SiMe3(NHSiMe3) adsorbed on fluorinated monoclinic ZrO2(-111), with 18.0 F per nm² (coverage 0.75 × 10¹⁴ cm⁻², molecular state) was studied in r2SCAN+rVV10 (remark: the surface is metastable, as it has a lower form; a bond of the surface opens), where its shortest N_ads–Zr_surf bond distance equals 2.31 Å, its largest-magnitude change in Si-N bond length on adsorption (signed) equals 0.135 Å, its largest-magnitude change in Si-C bond length on adsorption (signed) equals -0.025 Å and its largest-magnitude change in N-H bond length on adsorption (signed) equals 0.017 Å.